formula & space group & system & method & remark & result \\
\hline
Zn$_8$S$_3$Se$_3$Te$_2$ & P3m1 & - & DFT-HSE06 & - & theoretical largest gap near E$_F$ 1.307 eV; theoretical highest occupied to lowest unoccupied eigenvalue gap 1.307 eV \\
Sc$_2$C(11$\bar{2}$0) slab & R$\bar{3}$m & 13.2 Å thick & DFT-HSE06 & - & density of states N(E) averaged over approximately E$_F$ ± 0.2 eV 0.445 states/eV per atom \\
Pb2Sn4Se5Te & P3m1 & neutral Pb interstitial, 36-atom cell, from the pure elements & DFT-r2SCAN & doubtful: a label or description may not fit the structure that was computed & defect formation energy 1.83 eV \\
VIr$_2$Zn(110) slab & P4/mmm & 9.9 Å thick & DFT-r2SCAN & - & specific surface energy 2.57 J/m² \\
RhNiP & P-62m & - & DFT-PBEsol & - & density of states N(E) averaged over approximately E$_F$ ± 0.2 eV 0.477 states/eV per atom \\
SrTa$_2$V$_2$O$_{11}$ & Cm & Zr$_{V}$ center (site 2 of 2), sublattice concentration 1/4 & DFT-HSE06 & - & ⟨d$_{NN}$⟩ (dopant site, 4-fold coordination) 1.982 Å; volume change per atom 1.813 % \\
Sr$_6$PtBi$_2$(10$\bar{1}$0) slab & P$\bar{6}$2m & 15.2 Å thick & r²SCAN+SOC & - & vacuum work function 2.41 eV \\
SnGe5 & P3m1 & - & mBEEF & - & theoretical highest occupied to lowest unoccupied eigenvalue gap 0.000 eV \\
Au$_5$Ag$_3$In$_6$Sn$_2$ & Pmm2 & V$_{Sn}$ (q = 0) center (next to 1 Ag and 6 Au), 32-atom cell, μ$_i$ = μ$_i$(pure element) & DFT-r2SCAN & doubtful & defect formation energy 0.87 eV \\
As3Se4 & R-3m & - & r²SCAN+rVV10 & - & ΔH$_f$ 0.00 eV per atom \\
AgAlSiO$_4$ & I$\bar{4}$ & Sn$_{Al}$ center, sublattice concentration 1/5 & DFT-HSE06 & - & theoretical largest gap near E$_F$ 2.352 eV; theoretical highest occupied to lowest unoccupied eigenvalue gap 0.420 eV; total magnetization of the cell 1 μ_B; highest spin magnetic moment among all atomic sites 0.270 μ_B \\
Co$_8$Al$_3$B & P422 & - & OFR2 & - & net magnetic moment μ 0.81 μB per atom \\
Ta3NbV2C3 & Cm & neutral C vacancy (next to 2 Nb, 3 Ta and 1 V), 27-atom cell & DFT-r2SCAN & - & density of states N(E) averaged over approximately E$_F$ ± 0.4 eV 0.501 states/eV per atom \\
CdHg$_2$SeTe$_2$(100) slab & Cmc2$_1$ & 20.2 Å thick & DFT-HSE06 & - & theoretical smallest valence-to-conduction band gap at the same k-point 1.066 eV \\
Au$_5$Al$_2$ & P$\bar{1}$ & Sn$_{Al}$ center, sublattice concentration 1/8 & DFT-r2SCAN & doubtful: it includes the strain energy of another functional's geometry & ΔE$_{sub}$ 0.79 eV \\
CeSnBi2 & C2/m, #12 & - & DFT-r2SCAN & - & cell volume per atom 28.7 Å³ per atom \\